Calculated properties

| Formula | System | Functional | Remark | Result |
|---|---|---|---|---|
| amorphous Ga-Zn-O with Ga:Zn = 1:2 | Zn atom (bonded to 4 O; 3.61 Å from the defect) at an O vacancy (charge 0; the missing O was bonded to 1 Ga and 3 Zn; nearest metals Ga at 1.4 Å, Zn at 2.0 Å, Zn at 2.4 Å, Zn at 2.5 Å and Ga at 3.4 Å) | HSE06 on r2SCAN geometries | such values missed their lab check; a learned potential made the glass; includes a lasting rearrangement of the glass | ⁶⁷Zn quadrupolar coupling constant C_Q 5.0 MHz |
| amorphous In-Zn-O with In:Zn = 1:1 | Zn atom (bonded to 4 O; 2.99 Å from the defect) at an O vacancy (charge 0; the missing O was bonded to 2 In and 2 Zn; nearest metals In at 1.4 Å, Zn at 1.7 Å, In at 2.6 Å, Zn at 2.7 Å and Zn at 3.0 Å) | LAK on r2SCAN geometries | such values missed their lab check; a learned potential made the glass; it may ionize in a larger cell | ⁶⁷Zn quadrupolar coupling constant C_Q 19.3 MHz |
| amorphous Ga-Zn-O with Ga:Zn = 1:5 | Zn atom (bonded to 4 O; 2.90 Å from the defect) at interstitial H (charge +1; as a hydroxyl; nearest metals Zn at 2.5 Å, Zn at 2.5 Å, Ga at 2.7 Å, Zn at 2.9 Å and Zn at 3.3 Å) | r2SCAN meta-GGA | such values missed their lab check; a learned potential made the glass | ⁶⁷Zn quadrupolar coupling constant C_Q 25.1 MHz; quadrupolar asymmetry parameter η$_{Q}$ 0.42 |
| amorphous In-Ga-Zn-O (In:Ga:Zn = 1:1:2) | Zn atom (bonded to 4 O; 3.66 Å from the defect) at interstitial H (charge -1; as H on metal; nearest metals Zn at 1.6 Å, Ga at 1.7 Å, Ga at 3.5 Å, In at 3.5 Å and In at 3.6 Å) | r2SCAN meta-GGA | such values missed their lab check; a learned potential made the glass; usually not the lowest form at this charge | ⁶⁷Zn quadrupolar coupling constant C_Q 37.0 MHz; quadrupolar asymmetry parameter η$_{Q}$ 0.81 |
| amorphous In-Ga-Zn-O (In:Ga:Zn = 2:3:1) | Zn atom (bonded to 4 O; to 3 O without the defect; 2.90 Å from the defect) at interstitial H (charge -1; as H on metal; nearest metals In at 1.7 Å, Zn at 2.7 Å, Zn at 2.9 Å, Ga at 3.3 Å and Ga at 3.8 Å) | r2SCAN meta-GGA | such values missed their lab check; a learned potential made the glass; usually not the lowest form at this charge; includes a lasting rearrangement of the glass | ⁶⁷Zn quadrupolar coupling constant C_Q 31.8 MHz; quadrupolar asymmetry parameter η$_{Q}$ 0.77 |
| amorphous In-Zn-O with In:Zn = 1:5 | Zn atom (bonded to 4 O; to 5 O without the defect; 3.75 Å from the defect) at an O vacancy with one H 4.0 Å away (charge -1; as H on metal; the missing O was bonded to 4 Zn; the metals nearest to the vacant site are In at 1.9 Å, Zn at 2.0 Å, Zn at 2.0 Å, Zn at 2.0 Å and In at 3.2 Å) | r2SCAN meta-GGA | such values missed their lab check; a learned potential made the glass; it may ionize in a larger cell; metals trap two of the electrons, and in HSE06 such forms are almost never as stable as charge +1 | ⁶⁷Zn quadrupolar coupling constant C_Q 20.2 MHz; quadrupolar asymmetry parameter η$_{Q}$ 0.41 |
| amorphous In-Ga-Zn-O (In:Ga:Zn = 1:3:2) | Zn atom (bonded to 4 O; 3.55 Å from the defect) at an O vacancy holding one H (charge +1; as H on metal; the missing O was bonded to 3 Ga; nearest metals Ga at 1.8 Å, Ga at 1.8 Å, Ga at 3.3 Å, Ga at 3.4 Å and Ga at 3.4 Å) | r2SCAN meta-GGA | such values missed their lab check; a learned potential made the glass | ⁶⁷Zn quadrupolar coupling constant C_Q 13.2 MHz; quadrupolar asymmetry parameter η$_{Q}$ 0.74 |
| amorphous Ga-Zn-O with Ga:Zn = 1:1 | Zn atom (bonded to 4 O; 2.44 Å from the defect) at interstitial H (charge -1; as a hydroxyl; nearest metals Zn at 2.4 Å, Zn at 2.4 Å, Zn at 2.5 Å, Zn at 2.6 Å and Ga at 2.7 Å) | r2SCAN meta-GGA | such values missed their lab check; a learned potential made the glass; metals trap two of the electrons; includes a lasting rearrangement of the glass | ⁶⁷Zn quadrupolar coupling constant C_Q -16.7 MHz; quadrupolar asymmetry parameter η$_{Q}$ 0.53 |
| amorphous In-Ga-Zn-O (In:Ga:Zn = 1:3:6) | Zn atom (bonded to 4 O at 1.96 to 2.02 Å), defect-free, melt-quenched sample 6 | r2SCAN with semicore states | such values missed their lab check; a learned potential made the glass | ⁶⁷Zn quadrupolar coupling constant C_Q 24.2 MHz |
| amorphous In-Zn-O with In:Zn = 2:1 | Zn atom (bonded to 4 O; 2.60 Å from the defect) at two interstitial H from a split H2 (charge 0; as one H on metal and a hydroxyl; the metals nearest to either H are Zn at 1.6 Å, Zn at 1.7 Å, In at 2.6 Å, Zn at 2.6 Å and In at 2.6 Å) | LAK on r2SCAN geometries | such values missed their lab check; a learned potential made the glass | ⁶⁷Zn quadrupolar coupling constant C_Q 29.4 MHz |
| amorphous In-Zn-O with In:Zn = 1:2 | Zn atom (bonded to 4 O; to 5 O without the defect; 3.27 Å from the defect) at interstitial H (charge -1; as H on metal; nearest metals Zn at 1.6 Å, In at 2.2 Å, Zn at 2.4 Å, In at 3.1 Å and Zn at 3.1 Å) | r2SCAN meta-GGA | such values missed their lab check; a learned potential made the glass; usually not the lowest form at this charge | ⁶⁷Zn quadrupolar coupling constant C_Q 34.4 MHz; quadrupolar asymmetry parameter η$_{Q}$ 0.25 |
| amorphous In-Zn-O with In:Zn = 1:3 | Zn atom (bonded to 3 O; to 4 O without the defect; 1.87 Å from the defect) at an O vacancy (charge 0; the missing O was bonded to 4 Zn; nearest metals Zn at 1.6 Å, Zn at 1.8 Å, Zn at 1.9 Å, Zn at 2.1 Å and Zn at 3.5 Å) | LAK on r2SCAN geometries | such values missed their lab check; a learned potential made the glass | ⁶⁷Zn quadrupolar coupling constant C_Q 16.2 MHz |
| amorphous Ga-Zn-O with Ga:Zn = 2:1 | Zn atom (bonded to 3 O; 3.79 Å from the defect) at interstitial H (charge -1; as H on metal; nearest metals Ga at 1.6 Å, Zn at 2.1 Å, Zn at 2.8 Å, Ga at 2.9 Å and Zn at 3.5 Å) | HSE06 on r2SCAN geometries | such values missed their lab check; a learned potential made the glass; usually not the lowest form at this charge; includes a lasting rearrangement of the glass | ⁶⁷Zn quadrupolar coupling constant C_Q 59.6 MHz |
| amorphous In-Ga-Zn-O (In:Ga:Zn = 2:1:3) | Zn atom (neighbours O at 1.96, 1.99 and 1.99 Å; H at 1.65 Å; nearest metal Zn at 2.81 Å; 1.65 Å from the defect) at an O vacancy holding two H (charge +2; as one H on metal and a hydroxyl; the missing O was bonded to 1 Ga and 3 Zn; nearest metals Zn at 1.9 Å, Zn at 2.0 Å, Zn at 2.3 Å, Ga at 3.1 Å and Zn at 3.4 Å) | HSE06 on r2SCAN geometries | such values missed their lab check; a learned potential made the glass; the sign means little, as η is near 1 | ⁶⁷Zn quadrupolar coupling constant C_Q -10.0 MHz; quadrupolar asymmetry parameter η$_{Q}$ 0.95 |
| amorphous In-Ga-Zn oxide (In:Ga:Zn = 3:2:1) | Zn atom (bonded to 4 O; 2.68 Å from the defect) at interstitial H (charge +1; as a hydroxyl; nearest metals Ga at 2.4 Å, Zn at 2.7 Å, In at 2.7 Å, Ga at 2.8 Å and In at 3.2 Å) | LAK on r2SCAN geometries | such values missed their lab check; a learned potential made the glass | ⁶⁷Zn quadrupolar coupling constant C_Q 22.6 MHz |